First-principles data

Q: What does HSE06 with spin-orbit coupling give for PbTi2O6 (space group Pbcn)?
A: The excess of the least direct gap over the band gap by HSE06 with spin-orbit coupling is 0.09 eV and the narrowing of HSE06's band gap by spin-orbit coupling is -0.02 eV.

Q: What does r²SCAN give for H in an interstitial position (H<sub>i</sub>) in Gd2 O5 Zr1 (space group Cmcm)?
A: The binding energy of one added H atom is -1.65 eV, the volume that one added H atom takes up is -1.3 Å³ and the change of the cell's net moment with one H atom added is 1 μB.